compound  case  functional  remark  result
reaction Ru(EtCp)2* → Ru(cyclo[C(CHCH3)CHCHCHCH])(EtCp)* + H* on Ru(0001) precovered with 1.3 (EtCp) per nm²  1.59 nm² cell  harmonic transition-state theory on r2SCAN+rVV10//rev-vdW-DF2  the same calculation in rev-vdW-DF2 missed its lab check on clean surfaces' barriers; any barrier to entering the layer is left out; may be too fast, as any rise to the separated fragments isn't counted  log10 of the reaction probability per collision from the gas (300 °C, if the layer doesn't block it) 0.0
polar o-ZrO₂ co-doped on the cation sublattice with Gd (3.12%) and Ta (3.12%)  stress-free, one quasi-random Zr30GdTaO64 cell, single domain, axis 1 the long one and 3 along the polarization as counted from fluorite  GGA-PBEsol  not checked against measurements  elastic constant C44 81 GPa; elastic constant C55 83 GPa; elastic constant C66 119 GPa
bare Mo(110)  reaction HfCl4 → HfCl3* + Cl* at a full inhibitor layer of bis(dimethylamino)dimethylsilane (bound by SiMe2(NMe2)2 → SiC6H17N2* + ½ H2; 2.0 per nm²), 1.54 nm² cell, gas at 10 Pa  transition-state theory on rev-vdW-DF2//r2SCAN+rVV10  not checked against measurements; from a constrained structure, not a true saddle; the inhibitors move aside, over an unknown barrier; the top may be a constrained point on the way into the layer; with estimated vibrations  Arrhenius activation energy of the reaction from the adsorbed state (250 °C) 0.72 eV; log10 of the rate constant of the reaction from the adsorbed state in s⁻¹ (250 °C) 5.9; log10 of the reverse rate constant in s⁻¹ (250 °C) -5.9; log10 of the reaction probability per collision (250 °C) -7.3
alpha-Al₂O₃  Hᵢ–F(O) complex, charge -2, C1 symmetry, local vibrational mode: the highest of 3, an asymmetric Al-H-Al stretch  HSE06 at r2SCAN's lattice  rough, as the stretch pulls hard on its neighbours  harmonic wavenumber (80-site cell, one k-point) 2493 cm-1
GaN (wurtzite), Er content 16.7% of cation sites  stress-free, one quasi-random Ga40Er8N48 cell  LDA  not checked against measurements  lattice constant a 3.250 Å; lattice constant c 5.200 Å
Si(100)-(2×1) surface with one OH and one H per dimer and all OH groups aligned on one side of the row  reaction MoO2Cl2 → MoOCl2(H)* + O* (in which the surface's Si-Si bond parts, with what it took from the surface in brackets), 1.18 nm² cell  optB88-vdW//r2SCAN+rVV10  r2SCAN+rVV10 missed its lab check on barriers  activation barrier (from the adsorbed state) 1.24 eV; transition-state energy (relative to the separated reactants) 0.27 eV
reaction Ti(C₂H₄)Cl₃* → TiCl₃* + C₂H₄* on Al-terminated γ-TiAl(110)  -  r2SCAN+rVV10//rev-vdW-DF2  this method puts whole depositions too far uphill; the energy of spin polarization is rev-vdW-DF2's; the slab's lower magnetic state isn't used  reaction energy (each species adsorbed separately) 0.56 eV
gas-phase reaction GaH2Br → GaH2 + Br  -  a collision-limit estimate on PBE0-D3(BJ)  not checked against measurements  log10 of an upper bound on the high-pressure rate constant in s⁻¹ (200 °C) -26.1; log10 of an upper bound on the high-pressure rate constant in s⁻¹ (300 °C) -18.7; log10 of an upper bound on the high-pressure rate constant in s⁻¹ (400 °C) -13.6
free-standing HfO₂ slab (parent phase: monoclinic P21/c, orientation: (1̄11), cation layers: 5)  with 2 H2O taken up on each face per 44 Å² cell  r2SCAN+rVV10  this method missed its lab check  surface energy (mean of both faces, relative to the crystal and free H2O at 0 K) 0.35 J/m2; energy change from the bare film (per H2O taken up, negative if favorable) -1.567 eV
layered hexagonal polymorph of ZnO with its layers kept planar  clamped to the wurtzite phase's (0001) plane at 0% biaxial strain  r²SCAN  not checked against measurements  energy relative to the wurtzite film 249.1 meV per formula unit
Ce-doped polar orthorhombic ZrO₂ (Pca2₁) with Ce on 6.25% of cation sites  (001) film at 0% biaxial strain, one quasi-random Zr30Ce2O64 cell  r2SCAN+rVV10  not checked against measurements  lattice constant a 5.289 Å; lattice constant b 5.088 Å; lattice constant c 5.111 Å
gaseous Ge(OEt)⁺  singlet, cation of: ethoxogermanium  ωB97X-D3(BJ)  -  Hirshfeld charge on the Ge atom 0.89 e; Hirshfeld charge on the ethoxo ligand 0.11 e
CaTiO₃ with the perovskite structure  (001) film clamped to the lattice of SrMoO3, space group Pmn21, pseudocubic axes a ≤ b, single domain at 0 K and fixed strain  LDA  the same calculation in r2SCAN+rVV10 missed its lab check; the cell is polar, so this may be a frozen ferroelectric's response; r2SCAN+rVV10 overestimates undoped CaTiO3's permittivity  lowest principal static permittivity 33.4; middle principal static permittivity 41.9; highest principal static permittivity 43.1
o-HfO₂:Zr (Pca2₁, 50% of cations) with the dopants filling successive neighbouring cation planes stacked along [010]  stress-free, Hf16Zr16O64 cell, uniform polarization reversal through the tetragonal structure  r2SCAN+rVV10  this method missed its lab check; real films switch at far lower fields  intrinsic coercive field from the path's steepest slope (forward) 15.1 MV/cm; intrinsic coercive field from the path's steepest slope (backward) 15.1 MV/cm
the gas-phase dissociative electron attachment e⁻ + SnCl2(NCMe) → SnCl(NCMe) + Cl⁻  NCMe: acetonitrile  ωB97M-V//ωB97X-D3(BJ)  not checked against measurements  thermochemical threshold energy at 0 K 0.50 eV
gaseous CH  name: methylidyne  binary-encounter-Bethe (BEB) theory on Hartree-Fock orbitals with an ωB97M-V threshold  not checked against measurements  total electron-impact ionization cross section at 12 eV 0.0819 Å²; total electron-impact ionization cross section at 15 eV 0.462 Å²; total electron-impact ionization cross section at 20 eV 1.03 Å²; total electron-impact ionization cross section at 30 eV 1.81 Å²; total electron-impact ionization cross section at 50 eV 2.43 Å²; total electron-impact ionization cross section at 70 eV 2.53 Å²